Simulation summary

Au2CuSn3 (P63/mcm), +2% biaxial strain in the (0001) plane / DFT-PBE / density of states within about 0.4 eV of the Fermi energy 0.391 states/eV per atom / energy relative to the unstrained structure 7.660 meV/atom / average in-plane stress (tensile positive) 2.525 GPa
Ag1 Al1 Cu2 (P3m1) / DFT (r2SCAN) (remark: doubtful) / density of states within about 0.4 eV of the Fermi energy 0.243 states/eV per atom
RuV2NbO8 (Cm) / DFT-PBEsol / density of states within about 0.4 eV of the Fermi energy 0.355 states/eV per atom / spin polarization P close to the Fermi level 40.64 % / highest spin moment of any atom 0.715 Bohr magnetons
WMo3N2 (C2/m), +2% biaxial strain in the (010) plane / DFT (LDA) / density of states within about 0.4 eV of the Fermi energy 0.576 states/eV per atom / energy relative to the unstrained structure 17.08 meV/atom / average in-plane stress (tensile positive) 11.45 GPa
Hf2 O8 Ti1 W1 (Pm) / LDA+U / density of states within about 0.4 eV of the Fermi energy 0.384 states/eV per atom / highest spin moment of any atom 0.000 Bohr magnetons
Hf1 N6 Zr5 (C2/m) / DFT-PBEsol / density of states within about 0.4 eV of the Fermi energy 0.309 states/eV per atom
O9 Pb3 Ru2 Sn1 (P4/mmm) / r²SCAN+rVV10 / density of states within about 0.4 eV of the Fermi energy 0.198 states/eV per atom / spin polarization P close to the Fermi level -60.96 % / highest spin moment of any atom 1.092 Bohr magnetons
Cr4 Fe1 Mg1 O8 (Imm2), -0.75% uniaxial deformation along [100] / DFT-PBE (remark: doubtful) / density of states within about 0.4 eV of the Fermi energy 0.213 states/eV per atom / spin polarization P close to the Fermi level -99.18 %
N2 Nb1 Ta1 (Pm), (001) plane strained biaxially by +2% / PW91 / density of states within about 0.4 eV of the Fermi energy 0.084 states/eV per atom
TaPt3Se8 (P2/m), +1.2% biaxial strain in the (100) plane / DFT (r2SCAN) (remark: doubtful: the average over energy may be far from the value at the Fermi level itself, and can even change the other way) / density of states within about 0.4 eV of the Fermi energy 0.342 states/eV per atom
N7 Ti6 Zr1 (C2/m), (001) plane strained biaxially by -0.8% / DFT-PBEsol / density of states within about 0.4 eV of the Fermi energy 0.389 states/eV per atom / energy relative to the unstrained structure 2.323 meV/atom / average in-plane stress (tensile positive) -4.737 GPa
Co3 Ru1 Si8 (R-3m), (0001) plane strained biaxially by +1.2% / DFT (r2SCAN) / density of states within about 0.4 eV of the Fermi energy 0.346 states/eV per atom / energy relative to the unstrained structure 3.871 meV/atom / average in-plane stress (tensile positive) 3.767 GPa
BaSr2Ge3O9 (P4/mmm), +4.5% biaxial strain in the (110) plane, other dimensions held / DFT (r2SCAN) / density of states within about 0.4 eV of the Fermi energy 0.206 states/eV per atom / energy relative to the unstrained structure 55.96 meV/atom / average in-plane stress (tensile positive) 16.05 GPa
NaFeMnO4 (Imma), +0.75% uniaxial strain along [001] / DFT-PBE / density of states within about 0.4 eV of the Fermi energy 0.359 states/eV per atom / spin polarization P close to the Fermi level -9.88 % / highest spin moment of any atom 3.824 Bohr magnetons / energy relative to the unstrained structure 0.173 meV/atom / uniaxial stress σ (positive in tension) 0.507 GPa
CoZn (P6/mmm), spins alternating (0001) planes / DFT-PBEsol / density of states within about 0.4 eV of the Fermi energy 0.856 states/eV per atom / highest spin moment of any atom 1.361 Bohr magnetons
Nb1 O8 Ti3 (C2/m), (001) plane strained biaxially by -2.4% / LAK (remark: doubtful) / density of states within about 0.4 eV of the Fermi energy 0.326 states/eV per atom
Fe7 Ni1 Pt8 (Cmmm), -3% biaxial strain in (001), no Poisson relaxation / DFT-PBEsol / density of states within about 0.4 eV of the Fermi energy 0.913 states/eV per atom / spin polarization P close to the Fermi level -21.42 % / highest spin moment of any atom 2.775 Bohr magnetons / energy relative to the unstrained structure 46.57 meV/atom / average in-plane stress (tensile positive) -19.97 GPa
Mo1 S2 Se2 Ta1 (P3m1), +3% biaxial strain in (0001), no Poisson relaxation / PBE+D3(BJ) (remark: doubtful: the average over energy may be far from the value at the Fermi level itself, and can even change the other way) / density of states within about 0.4 eV of the Fermi energy 0.373 states/eV per atom
bct In / DFT (r2SCAN) (remark: doubtful: the k-mesh, or the interpolation on it, may be too coarse) / density of states within about 0.4 eV of the Fermi energy 0.491 states/eV per atom
PbGe11 (P3m1) / DFT-PBE / density of states within about 0.4 eV of the Fermi energy 0.125 states/eV per atom
Mn3 O7 P1 (R3m) / AM05 / density of states within about 0.4 eV of the Fermi energy 0.335 states/eV per atom / spin polarization P close to the Fermi level 92.29 % / highest spin moment of any atom 3.629 Bohr magnetons
Hf2 S2 Se6 Ti1 Zr1 (Cm), (100) plane strained biaxially by -0.75% / DFT (LDA) / density of states within about 0.4 eV of the Fermi energy 0.192 states/eV per atom
Bi3 S2 Sb3 Se4 (P3m1), under 1.5 GPa pressure / r²SCAN+D3(BJ) / density of states within about 0.4 eV of the Fermi energy 0.133 states/eV per atom
Cd5 Cu2 (P6_3/mmc), -0.75% uniaxial deformation along [0001] / DFT-PBE / density of states within about 0.4 eV of the Fermi energy 0.255 states/eV per atom